Computed values

According to DFT-LDA, Mg4HgPbSe4Te2 (Cm) has a cell volume per atom of 30 Å³ per atom.
At the PET-OMat-S (machine-learned potential) level, Cu4NiAgAl6 (I4/mmm) shows a cell volume per atom of 14 Å³ per atom.